DFT results

Crystal  System  Functional  Remark  Segregation energy from a substitutional site in bulk MoSi2 (negative if bound) (most stable site) [eV]
S substituting for Si at the tetragonal MoSi₂(110)/Ti-terminated TiN(111) coincidence interface  one solute atom per 0.71 nm², matched at 4:9 surface cells, rotated by 0.1°, TiN strained by 0.9% and 0.6%  PBEsol  not checked against measurements; an idealized interface, with no sites tried inside the TiN  -1.19